Relaxed structures from a DFT study of Ti substituting for Mo at the (211) twin boundary in C11b MoSi2

They can include metastable forms and reference structures, such as a clean host or a free molecule. Learned potentials proposed many of the starting structures, and made any amorphous part.

A periodic cell (Mo53Si108Ti), relaxed in r2SCAN with the first 27 atoms held:
162
Lattice="9.3072 3.9741 0 -2.8638 7.9482 0 0 0 25.7905" pbc="T T T"
Si 2.416 1.408 0
Mo 4.375 2.888 0
Si -0.39 4.099 0
Si 6.769 4.099 0
Si 4.564 5.382 0
Mo -0.637 6.862 0
Mo 6.523 6.862 0
Si 1.757 8.073 0
Si 6.712 9.357 0
Si 1.405 5.664 1.226
Si 8.564 5.664 1.226
Si 3.553 9.638 1.226
Mo 1.447 3.079 1.564
Mo 3.594 7.053 1.564
Mo 5.742 11.027 1.564
Si 3.587 4.451 1.991
Si -1.425 8.425 1.991
Si 5.735 8.425 1.991
Si 3.587 4.451 23.8
Si -1.425 8.425 23.8
Si 5.735 8.425 23.8
Mo 1.447 3.079 24.226
Mo 3.594 7.053 24.226
Mo 5.742 11.027 24.226
Si 1.405 5.664 24.564
Si 8.564 5.664 24.564
Si 3.553 9.638 24.564
Si 3.619 1.921 2.446
Si -1.392 5.895 2.446
Si 5.767 5.895 2.445
Mo 5.728 3.324 2.943
Mo 0.714 7.297 2.942
Mo 7.874 7.297 2.942
Si 0.701 4.715 3.425
Si 7.861 4.716 3.426
Si 2.848 8.689 3.424
Si 0.734 2.187 3.849
Si 2.881 6.16 3.847
Si 5.03 10.134 3.848
Mo 2.876 3.582 4.327
Mo -2.136 7.555 4.329
Mo 5.025 7.556 4.328
Si 5.02 4.993 4.828
Si 0.007 8.967 4.832
Si 7.168 8.967 4.83
Si 5.035 2.454 5.252
Si 0.023 6.426 5.253
Si 7.184 6.428 5.255
Mo 0.018 3.847 5.749
Mo 2.167 7.821 5.747
Mo 7.183 3.848 5.755
Si 0.02 1.27 6.217
Si 2.163 5.243 6.218
Si 4.314 9.217 6.215
Si 2.167 2.709 6.687
Si 4.317 6.684 6.68
Si 6.469 10.657 6.687
Mo 4.316 4.107 7.134
Mo -0.698 8.079 7.142
Mo 6.462 8.078 7.141
Si 6.462 5.5 7.644
Si 1.45 9.476 7.634
Si -0.703 5.504 7.655
Si -0.686 2.958 8.071
Si 6.473 2.959 8.071
Si 1.459 6.931 8.069
Mo 1.459 4.374 8.561
Mo 8.623 4.372 8.575
Mo 3.603 8.346 8.559
Si 1.455 1.789 9.048
Si 3.599 5.769 9.042
Si 5.752 9.737 9.055
Si 3.637 3.241 9.463
Si -1.377 7.223 9.509
Si 5.785 7.203 9.473
Mo -1.395 4.614 9.943
Mo 5.764 4.629 9.94
Mo 0.758 8.61 9.931
Si 0.708 6.02 10.449
Si 2.858 10.007 10.445
Si 7.875 6.021 10.47
Si 0.739 3.467 10.93
Si 7.902 3.508 10.913
Si 2.886 7.473 10.902
Mo 2.892 4.876 11.318
Mo 5.018 8.831 11.325
Ti 0.781 0.87 11.437
Si 2.964 2.312 11.653
Si -2.075 6.243 11.663
Si 5.064 6.257 11.661
Si -0.287 2.563 12.905
Si 4.689 3.84 12.913
Mo -0.076 5.055 12.922
Mo 7.055 5.058 12.906
Si 1.896 6.523 12.863
Si 6.834 7.827 12.909
Mo 2.087 9.022 12.9
Si 4.033 10.511 12.878
Si -0.282 7.758 13.079
Si 2.82 2.266 14.069
Si 5.02 6.248 14.121
Si -2.151 6.258 14.116
Mo 0.666 0.883 14.499
Mo 2.824 4.857 14.456
Mo 4.976 8.838 14.46
Si 0.682 3.489 14.902
Si 7.842 3.491 14.893
Si 2.843 7.457 14.882
Si 0.655 6.019 15.334
Si 7.816 6.021 15.341
Si 2.802 9.994 15.328
Mo -1.45 4.621 15.85
Mo 5.709 4.616 15.843
Mo 0.688 8.586 15.812
Si 3.574 3.218 16.301
Si -1.44 7.192 16.331
Si 5.728 7.201 16.318
Si 3.548 5.75 16.738
Si 5.694 9.73 16.744
Si 1.398 1.781 16.758
Mo 1.41 4.359 17.231
Mo 8.562 4.359 17.242
Mo 3.551 8.334 17.224
Si 6.426 2.949 17.722
Si -0.735 2.952 17.723
Si 1.415 6.926 17.715
Si 6.414 5.49 18.15
Si 1.405 9.464 18.147
Si -0.741 5.489 18.152
Mo 4.274 4.094 18.644
Mo -0.733 8.071 18.647
Mo 6.42 8.07 18.65
Si 2.132 2.703 19.11
Si 4.279 6.676 19.108
Si 6.426 10.649 19.113
Si -0.019 1.261 19.579
Si 2.131 5.236 19.575
Si 4.277 9.209 19.576
Mo -0.012 3.841 20.043
Mo 7.145 3.839 20.043
Mo 2.135 7.814 20.039
Si 5.006 2.447 20.536
Si -0.004 6.42 20.54
Si 7.154 6.421 20.538
Si 4.993 4.986 20.96
Si -0.017 8.961 20.963
Si 7.142 8.96 20.962
Mo 2.855 3.577 21.461
Mo -2.156 7.551 21.461
Mo 5.002 7.55 21.461
Si 0.716 2.182 21.945
Si 2.864 6.156 21.945
Si 5.011 10.13 21.945
Si 0.686 4.711 22.367
Si 7.844 4.711 22.367
Si 2.833 8.685 22.366
Mo 5.712 3.318 22.846
Mo 0.702 7.293 22.846
Mo 7.861 7.292 22.847
Si 3.61 1.918 23.345
Si -1.402 5.892 23.345
Si 5.757 5.892 23.344

A periodic cell (Mo53Si108Ti), relaxed in r2SCAN with the first 27 atoms held:
162
Lattice="9.3072 3.9741 0 -2.8638 7.9482 0 0 0 25.7905" pbc="T T T"
Si 2.416 1.408 0
Mo 4.375 2.888 0
Si -0.39 4.099 0
Si 6.769 4.099 0
Si 4.564 5.382 0
Mo -0.637 6.862 0
Mo 6.523 6.862 0
Si 1.757 8.073 0
Si 6.712 9.357 0
Si 1.405 5.664 1.226
Si 8.564 5.664 1.226
Si 3.553 9.638 1.226
Mo 1.447 3.079 1.564
Mo 3.594 7.053 1.564
Mo 5.742 11.027 1.564
Si 3.587 4.451 1.991
Si -1.425 8.425 1.991
Si 5.735 8.425 1.991
Si 3.587 4.451 23.8
Si -1.425 8.425 23.8
Si 5.735 8.425 23.8
Mo 1.447 3.079 24.226
Mo 3.594 7.053 24.226
Mo 5.742 11.027 24.226
Si 1.405 5.664 24.564
Si 8.564 5.664 24.564
Si 3.553 9.638 24.564
Si 3.612 1.92 2.447
Si -1.399 5.892 2.447
Si 5.76 5.892 2.447
Mo 5.717 3.32 2.942
Mo 0.704 7.293 2.942
Mo 7.864 7.293 2.942
Si 0.69 4.713 3.425
Si 7.849 4.712 3.425
Si 2.837 8.686 3.426
Si 0.721 2.183 3.847
Si 2.869 6.156 3.845
Si 5.015 10.131 3.847
Mo 2.86 3.579 4.326
Mo -2.149 7.552 4.332
Mo 5.009 7.551 4.328
Si 4.999 4.989 4.832
Si -0.008 8.964 4.826
Si 7.148 8.962 4.83
Si 5.013 2.448 5.258
Si 0.005 6.42 5.252
Si 7.162 6.421 5.253
Mo -0.006 3.842 5.748
Mo 7.157 3.841 5.747
Mo 2.145 7.816 5.746
Si -0.009 1.263 6.214
Si 2.138 5.242 6.226
Si 4.287 9.21 6.213
Si 2.14 2.704 6.679
Si 4.287 6.673 6.684
Si 6.434 10.648 6.682
Mo 4.288 4.102 7.138
Mo -0.724 8.073 7.138
Mo 6.429 8.071 7.143
Si -0.731 5.49 7.642
Si 6.426 5.491 7.642
Si 1.418 9.472 7.629
Si -0.712 2.948 8.07
Si 6.444 2.95 8.072
Si 1.421 6.939 8.087
Mo 1.42 4.358 8.559
Mo 8.579 4.361 8.556
Mo 3.563 8.335 8.565
Si 1.425 1.78 9.044
Si 5.713 9.73 9.049
Si 3.563 5.742 9.056
Si 3.598 3.185 9.486
Si -1.413 7.199 9.469
Si 5.747 7.195 9.475
Mo -1.44 4.608 9.952
Mo 5.735 4.621 9.95
Ti 0.699 8.572 10.008
Si 0.678 6.017 10.436
Si 7.828 6.021 10.444
Si 2.817 9.99 10.455
Si 0.702 3.494 10.903
Si 7.855 3.485 10.892
Si 2.853 7.457 10.91
Mo 0.675 0.883 11.321
Mo 2.847 4.861 11.348
Mo 4.997 8.831 11.332
Si 2.877 2.289 11.678
Si 5.027 6.25 11.666
Si -2.131 6.255 11.656
Si -0.318 7.829 12.849
Si -0.262 2.564 12.895
Si 4.697 3.845 12.895
Mo -0.075 5.054 12.897
Mo 7.086 5.056 12.896
Si 1.881 6.542 12.897
Si 6.844 7.815 12.866
Mo 2.088 9.039 12.917
Si 4.039 10.512 12.889
Si 2.911 2.295 14.115
Si -2.096 6.258 14.114
Si 5.056 6.258 14.117
Mo 0.72 0.892 14.45
Mo 2.864 4.874 14.471
Mo 5.02 8.843 14.457
Si 0.725 3.499 14.88
Si 7.885 3.497 14.88
Si 2.873 7.474 14.881
Si 0.698 6.031 15.338
Si 7.854 6.029 15.335
Si 2.84 10.004 15.328
Mo -1.408 4.629 15.843
Mo 5.75 4.629 15.843
Mo 0.737 8.605 15.847
Si 3.616 3.237 16.318
Si -1.393 7.211 16.313
Si 5.765 7.211 16.314
Si 1.438 1.792 16.737
Si 3.585 5.767 16.742
Si 5.734 9.739 16.738
Mo 1.442 4.37 17.229
Mo 8.604 4.371 17.222
Mo 3.593 8.345 17.226
Si -0.699 2.96 17.72
Si 6.46 2.959 17.718
Si 1.449 6.935 17.72
Si -0.713 5.5 18.146
Si 6.447 5.499 18.146
Si 1.435 9.473 18.146
Mo 4.304 4.105 18.649
Mo -0.71 8.078 18.648
Mo 6.451 8.079 18.647
Si 2.158 2.71 19.107
Si 4.306 6.684 19.107
Si 6.454 10.658 19.107
Si 0.007 1.268 19.573
Si 2.155 5.242 19.574
Si 4.303 9.217 19.574
Mo 0.01 3.847 20.04
Mo 7.17 3.847 20.039
Mo 2.158 7.821 20.04
Si 5.026 2.453 20.536
Si 0.015 6.427 20.536
Si 7.174 6.427 20.536
Si 5.013 4.992 20.961
Si 0.001 8.966 20.961
Si 7.16 8.966 20.961
Mo 2.87 3.581 21.461
Mo -2.142 7.555 21.461
Mo 5.018 7.555 21.461
Si 0.728 2.186 21.943
Si 2.876 6.16 21.943
Si 5.024 10.134 21.943
Si 0.696 4.715 22.366
Si 7.856 4.715 22.365
Si 2.844 8.689 22.366
Mo 5.723 3.322 22.846
Mo 0.711 7.296 22.847
Mo 7.87 7.296 22.847
Si 3.617 1.921 23.345
Si -1.395 5.895 23.345
Si 5.764 5.895 23.345

A periodic cell (Mo53Si108Ti), relaxed in r2SCAN with the first 27 atoms held:
162
Lattice="9.3072 3.9741 0 -2.8638 7.9482 0 0 0 25.7905" pbc="T T T"
Si 2.416 1.408 0
Mo 4.375 2.888 0
Si -0.39 4.099 0
Si 6.769 4.099 0
Si 4.564 5.382 0
Mo -0.637 6.862 0
Mo 6.523 6.862 0
Si 1.757 8.073 0
Si 6.712 9.357 0
Si 1.405 5.664 1.226
Si 8.564 5.664 1.226
Si 3.553 9.638 1.226
Mo 1.447 3.079 1.564
Mo 3.594 7.053 1.564
Mo 5.742 11.027 1.564
Si 3.587 4.451 1.991
Si -1.425 8.425 1.991
Si 5.735 8.425 1.991
Si 3.587 4.451 23.8
Si -1.425 8.425 23.8
Si 5.735 8.425 23.8
Mo 1.447 3.079 24.226
Mo 3.594 7.053 24.226
Mo 5.742 11.027 24.226
Si 1.405 5.664 24.564
Si 8.564 5.664 24.564
Si 3.553 9.638 24.564
Si 3.616 1.92 2.445
Si -1.396 5.894 2.445
Si 5.763 5.894 2.445
Mo 5.721 3.322 2.939
Mo 0.709 7.296 2.94
Mo 7.869 7.296 2.94
Si 0.695 4.714 3.423
Si 7.854 4.714 3.424
Si 2.842 8.688 3.424
Si 0.726 2.184 3.846
Si 2.874 6.159 3.846
Si 5.021 10.133 3.847
Mo 2.867 3.579 4.324
Mo -2.145 7.553 4.324
Mo 5.015 7.554 4.325
Si 5.009 4.991 4.827
Si -0.003 8.965 4.827
Si 7.156 8.965 4.827
Si 5.022 2.451 5.252
Si 0.011 6.424 5.252
Si 7.17 6.425 5.252
Mo 0.005 3.844 5.744
Mo 7.165 3.844 5.744
Mo 2.153 7.818 5.743
Si 0.002 1.266 6.214
Si 2.15 5.24 6.214
Si 4.297 9.214 6.216
Si 2.153 2.707 6.681
Si 4.3 6.681 6.683
Si 6.448 10.654 6.68
Mo 4.298 4.102 7.133
Mo -0.717 8.075 7.131
Mo 6.446 8.075 7.135
Si -0.719 5.496 7.64
Si 6.44 5.497 7.639
Si 1.429 9.472 7.635
Si -0.706 2.956 8.066
Si 6.451 2.954 8.072
Si 1.443 6.929 8.068
Mo 1.434 4.367 8.555
Mo 8.594 4.366 8.556
Mo 3.584 8.34 8.554
Si 1.43 1.788 9.047
Si 5.724 9.736 9.046
Si 3.573 5.764 9.055
Si 3.605 3.231 9.468
Si -1.402 7.204 9.469
Si 5.755 7.207 9.47
Mo -1.417 4.623 9.941
Mo 5.744 4.628 9.936
Mo 0.723 8.6 9.915
Si 7.85 6.025 10.449
Si 0.693 6.026 10.451
Si 2.819 9.998 10.459
Si 0.728 3.489 10.91
Si 7.877 3.495 10.908
Si 2.858 7.474 10.926
Mo 0.705 0.888 11.326
Mo 2.864 4.852 11.325
Mo 5.009 8.841 11.318
Si 2.912 2.272 11.674
Si -2.103 6.255 11.664
Si 5.046 6.252 11.663
Si -0.265 2.556 12.896
Si 4.692 3.805 12.895
Mo -0.083 5.046 12.895
Mo 7.084 5.065 12.895
Si 1.877 6.54 12.896
Si -0.299 7.817 12.893
Si 6.833 7.824 12.894
Ti 2.062 9.013 12.895
Si 4.009 10.505 12.895
Si 2.912 2.271 14.117
Si -2.104 6.253 14.127
Si 5.045 6.25 14.128
Mo 0.705 0.886 14.464
Mo 2.863 4.85 14.465
Mo 5.008 8.839 14.473
Si 0.728 3.488 14.881
Si 7.877 3.494 14.882
Si 2.858 7.473 14.865
Si 0.692 6.024 15.339
Si 7.849 6.023 15.341
Si 2.818 9.997 15.331
Mo -1.417 4.621 15.849
Mo 5.744 4.626 15.854
Mo 0.722 8.598 15.876
Si 3.604 3.229 16.323
Si -1.402 7.203 16.322
Si 5.754 7.205 16.32
Si 1.429 1.786 16.742
Si 3.573 5.763 16.736
Si 5.724 9.734 16.744
Mo 1.433 4.365 17.236
Mo 8.594 4.364 17.234
Mo 3.584 8.337 17.236
Si -0.706 2.954 17.724
Si 6.451 2.952 17.718
Si 1.442 6.927 17.722
Si -0.719 5.495 18.151
Si 6.44 5.495 18.151
Si 1.429 9.47 18.156
Mo 4.297 4.101 18.657
Mo -0.717 8.073 18.66
Mo 6.445 8.074 18.655
Si 2.152 2.705 19.11
Si 4.299 6.679 19.108
Si 6.448 10.653 19.11
Si 0.001 1.264 19.576
Si 2.15 5.238 19.576
Si 4.296 9.213 19.574
Mo 0.005 3.843 20.046
Mo 7.164 3.843 20.046
Mo 2.153 7.817 20.047
Si 5.022 2.45 20.539
Si 0.011 6.423 20.538
Si 7.17 6.423 20.539
Si 5.009 4.99 20.963
Si -0.003 8.964 20.963
Si 7.156 8.964 20.963
Mo 2.867 3.579 21.466
Mo -2.145 7.552 21.466
Mo 5.015 7.553 21.465
Si 0.726 2.184 21.944
Si 2.873 6.158 21.944
Si 5.021 10.132 21.944
Si 0.694 4.714 22.367
Si 7.854 4.713 22.366
Si 2.842 8.688 22.366
Mo 5.721 3.321 22.851
Mo 0.709 7.295 22.85
Mo 7.869 7.295 22.85
Si 3.616 1.919 23.345
Si -1.396 5.893 23.345
Si 5.763 5.893 23.345

A slab (Mo53Si108Ti), relaxed in r2SCAN with the first 27 atoms held:
162
Lattice="9.3072 3.9741 0 -2.8638 7.9482 0 0 0 37.88" pbc="T T F"
Si 3.594 4.459 16.245
Si -1.418 8.433 16.245
Si 5.742 8.433 16.245
Mo 1.453 3.088 16.674
Mo 3.601 7.062 16.674
Mo 5.749 11.036 16.674
Si 1.408 5.668 17.004
Si 8.568 5.668 17.004
Si 3.556 9.642 17.004
Si 2.414 1.414 18.241
Mo 4.373 2.893 18.238
Si -0.395 4.103 18.222
Si 6.764 4.103 18.222
Si 4.562 5.388 18.241
Mo -0.639 6.867 18.238
Mo 6.521 6.867 18.238
Si 1.752 8.077 18.222
Si 6.71 9.362 18.241
Si 1.387 5.667 19.472
Si 8.547 5.667 19.472
Si 3.535 9.641 19.472
Mo 1.431 3.083 19.799
Mo 3.579 7.056 19.799
Mo 5.727 11.031 19.799
Si 3.576 4.454 20.228
Si -1.435 8.428 20.228
Si 5.724 8.428 20.228
Si 2.682 2.358 6.5
Si 4.83 6.332 6.5
Si 6.978 10.306 6.5
Mo 0.69 0.852 6.986
Mo 2.837 4.826 6.986
Mo 4.985 8.8 6.986
Si 0.677 3.492 7.382
Si 7.837 3.492 7.382
Si 2.825 7.466 7.382
Si 0.742 5.976 7.827
Si 7.902 5.976 7.827
Si 2.89 9.95 7.827
Mo -1.429 4.635 8.3
Mo 5.73 4.635 8.3
Mo 0.719 8.609 8.3
Si 3.606 3.219 8.678
Si -1.406 7.193 8.678
Si 5.753 7.194 8.678
Si 1.425 1.798 9.207
Si 3.573 5.772 9.207
Si 5.721 9.746 9.207
Mo 1.433 4.366 9.72
Mo 8.592 4.365 9.72
Mo 3.581 8.34 9.72
Si -0.712 2.965 10.15
Si 6.448 2.965 10.15
Si 1.436 6.939 10.15
Si -0.714 5.507 10.583
Si 6.445 5.507 10.583
Si 1.434 9.481 10.583
Mo 4.307 4.109 11.089
Mo -0.704 8.083 11.089
Mo 6.455 8.084 11.089
Si 2.161 2.71 11.556
Si 4.309 6.684 11.556
Si 6.457 10.658 11.556
Si 0.007 1.279 12.024
Si 2.155 5.253 12.024
Si 4.303 9.227 12.024
Mo 0.008 3.852 12.501
Mo 7.167 3.852 12.501
Mo 2.156 7.826 12.501
Si 5.029 2.456 12.981
Si 0.018 6.43 12.981
Si 7.177 6.43 12.981
Si 5.014 4.998 13.399
Si 0.003 8.972 13.399
Si 7.162 8.972 13.399
Mo 2.876 3.588 13.909
Mo -2.136 7.562 13.909
Mo 5.024 7.562 13.909
Si 0.733 2.192 14.389
Si 2.881 6.167 14.389
Si 5.028 10.141 14.389
Si 0.699 4.723 14.807
Si 7.859 4.723 14.807
Si 2.847 8.697 14.807
Mo 5.726 3.33 15.302
Mo 0.714 7.305 15.302
Mo 7.874 7.305 15.302
Si 3.62 1.927 15.788
Si -1.392 5.901 15.788
Si 5.768 5.901 15.788
Si 3.602 1.924 20.685
Si -1.409 5.898 20.685
Si 5.75 5.898 20.686
Mo 5.707 3.325 21.183
Mo 0.696 7.299 21.182
Mo 7.855 7.299 21.182
Si 0.679 4.717 21.665
Si 7.839 4.716 21.666
Si 2.827 8.691 21.666
Si 0.713 2.186 22.084
Si 2.86 6.161 22.085
Si 5.008 10.134 22.085
Mo 2.853 3.582 22.563
Mo -2.158 7.556 22.563
Mo 5 7.556 22.563
Si 4.991 4.995 23.073
Si -0.019 8.969 23.071
Si 7.139 8.969 23.07
Si 5.009 2.455 23.491
Si -0.002 6.428 23.488
Si 7.156 6.428 23.488
Mo -0.008 3.849 23.985
Mo 7.15 3.848 23.986
Mo 2.137 7.822 23.987
Si -0.011 1.27 24.456
Si 2.136 5.245 24.458
Si 4.281 9.217 24.462
Si 2.136 2.708 24.924
Si 4.28 6.682 24.93
Si 6.43 10.656 24.923
Mo 4.279 4.106 25.378
Mo -0.728 8.08 25.381
Mo 6.428 8.079 25.373
Si -0.725 5.503 25.853
Si 6.433 5.504 25.851
Si 1.426 9.48 25.857
Si -0.728 2.961 26.321
Si 6.43 2.959 26.332
Si 1.427 6.933 26.326
Mo 1.422 4.36 26.795
Mo 8.581 4.362 26.789
Mo 3.57 8.334 26.797
Si 1.411 1.786 27.294
Si 3.553 5.761 27.317
Si 5.704 9.731 27.292
Si 3.561 3.213 27.737
Si -1.451 7.19 27.725
Si 5.705 7.189 27.729
Mo -1.459 4.616 28.16
Mo 5.706 4.619 28.164
Mo 0.701 8.595 28.171
Si 0.695 6.019 28.673
Si 7.846 6.033 28.668
Si 2.831 9.986 28.699
Si 0.716 3.477 29.194
Si 7.885 3.476 29.175
Si 2.859 7.458 29.252
Mo 0.687 0.91 29.573
Mo 2.847 4.876 29.6
Mo 4.99 8.86 29.576
Si 2.828 2.237 30.07
Si -2.146 6.234 30.053
Si 5.024 6.236 30.073
Si 5.006 3.735 30.458
Si -0.043 7.717 30.465
Si 7.105 7.726 30.511
Mo -0.045 5.1 30.892
Mo 7.138 5.088 30.886
Ti 2.098 9.074 31.101
Si 4.206 10.573 31.346
Si -0.182 2.631 31.37
Si 2.032 6.533 31.405

A slab (Mo53Si108Ti), relaxed in r2SCAN with the first 27 atoms held:
162
Lattice="9.3072 3.9741 0 -2.8638 7.9482 0 0 0 37.88" pbc="T T F"
Si 3.594 4.459 16.245
Si -1.418 8.433 16.245
Si 5.742 8.433 16.245
Mo 1.453 3.088 16.674
Mo 3.601 7.062 16.674
Mo 5.749 11.036 16.674
Si 1.408 5.668 17.004
Si 8.568 5.668 17.004
Si 3.556 9.642 17.004
Si 2.414 1.414 18.241
Mo 4.373 2.893 18.238
Si -0.395 4.103 18.222
Si 6.764 4.103 18.222
Si 4.562 5.388 18.241
Mo -0.639 6.867 18.238
Mo 6.521 6.867 18.238
Si 1.752 8.077 18.222
Si 6.71 9.362 18.241
Si 1.387 5.667 19.472
Si 8.547 5.667 19.472
Si 3.535 9.641 19.472
Mo 1.431 3.083 19.799
Mo 3.579 7.056 19.799
Mo 5.727 11.031 19.799
Si 3.576 4.454 20.228
Si -1.435 8.428 20.228
Si 5.724 8.428 20.228
Si 2.682 2.359 6.5
Si 4.83 6.333 6.5
Si 6.977 10.307 6.5
Mo 0.689 0.852 6.986
Mo 2.837 4.827 6.986
Mo 4.985 8.8 6.986
Si 0.677 3.493 7.382
Si 7.837 3.493 7.382
Si 2.825 7.467 7.382
Si 0.742 5.977 7.827
Si 7.901 5.977 7.827
Si 2.89 9.951 7.827
Mo -1.43 4.636 8.3
Mo 5.73 4.636 8.3
Mo 0.718 8.61 8.3
Si 3.605 3.22 8.678
Si -1.406 7.194 8.678
Si 5.753 7.194 8.678
Si 1.425 1.798 9.207
Si 3.573 5.773 9.207
Si 5.721 9.747 9.207
Mo 1.433 4.366 9.721
Mo 8.592 4.366 9.721
Mo 3.581 8.34 9.721
Si -0.712 2.966 10.15
Si 6.447 2.966 10.15
Si 1.436 6.94 10.15
Si -0.714 5.508 10.584
Si 6.445 5.508 10.584
Si 1.434 9.482 10.584
Mo 4.307 4.11 11.09
Mo -0.704 8.084 11.089
Mo 6.455 8.084 11.089
Si 2.161 2.711 11.556
Si 4.309 6.684 11.556
Si 6.457 10.659 11.556
Si 0.007 1.279 12.024
Si 2.155 5.253 12.024
Si 4.303 9.227 12.024
Mo 0.008 3.852 12.501
Mo 7.167 3.852 12.501
Mo 2.156 7.826 12.501
Si 5.029 2.456 12.981
Si 0.018 6.43 12.981
Si 7.177 6.431 12.981
Si 5.014 4.998 13.4
Si 0.003 8.972 13.4
Si 7.162 8.972 13.4
Mo 2.876 3.588 13.909
Mo -2.136 7.562 13.909
Mo 5.024 7.562 13.909
Si 0.733 2.193 14.389
Si 2.881 6.167 14.389
Si 5.029 10.141 14.389
Si 0.699 4.723 14.807
Si 7.859 4.723 14.807
Si 2.847 8.697 14.807
Mo 5.726 3.331 15.302
Mo 0.715 7.305 15.302
Mo 7.874 7.305 15.302
Si 3.62 1.927 15.788
Si -1.392 5.901 15.788
Si 5.768 5.901 15.788
Si 3.602 1.924 20.687
Si -1.409 5.899 20.686
Si 5.75 5.898 20.685
Mo 5.707 3.325 21.182
Mo 0.696 7.299 21.182
Mo 7.856 7.299 21.181
Si 0.68 4.717 21.666
Si 7.84 4.716 21.666
Si 2.827 8.691 21.666
Si 0.714 2.187 22.085
Si 2.86 6.161 22.086
Si 5.009 10.135 22.084
Mo 2.852 3.582 22.563
Mo -2.158 7.557 22.562
Mo 5.002 7.556 22.562
Si 4.992 4.995 23.072
Si -0.021 8.97 23.075
Si 7.141 8.97 23.07
Si 5.01 2.454 23.489
Si -0.002 6.43 23.49
Si 7.159 6.428 23.487
Mo 7.153 3.849 23.988
Mo -0.009 3.851 23.987
Mo 2.139 7.823 23.986
Si -0.009 1.272 24.456
Si 2.135 5.245 24.462
Si 4.283 9.218 24.456
Si 2.134 2.709 24.934
Si 4.281 6.681 24.924
Si 6.434 10.655 24.923
Mo 4.28 4.105 25.375
Mo -0.731 8.08 25.38
Mo 6.431 8.079 25.375
Si -0.727 5.51 25.862
Si 6.437 5.505 25.852
Si 1.418 9.48 25.855
Si -0.722 2.959 26.325
Si 6.432 2.955 26.322
Si 1.418 6.935 26.332
Mo 1.421 4.363 26.799
Mo 8.589 4.359 26.793
Mo 3.566 8.333 26.788
Si 1.402 1.787 27.308
Si 3.561 5.758 27.295
Si 5.712 9.726 27.291
Si 3.564 3.218 27.747
Si 5.717 7.182 27.729
Si -1.461 7.207 27.76
Mo -1.442 4.615 28.164
Mo 5.717 4.615 28.153
Mo 0.677 8.595 28.178
Si 0.699 6.02 28.68
Si 7.881 6.026 28.669
Si 2.846 9.998 28.675
Si 0.731 3.457 29.249
Si 7.87 3.455 29.165
Si 2.89 7.442 29.2
Mo 2.861 4.896 29.58
Mo 4.999 8.85 29.563
Ti 0.665 0.905 29.77
Si -2.127 6.204 30.045
Si 2.906 2.254 30.105
Si 5.028 6.224 30.055
Si 4.977 3.742 30.5
Si 0.001 7.715 30.512
Si 7.094 7.731 30.509
Mo -0.019 5.096 30.915
Mo 7.153 5.087 30.873
Mo 2.156 9.051 30.898
Si 2.003 6.581 31.385
Si 4.142 10.574 31.366
Si -0.312 2.717 31.558
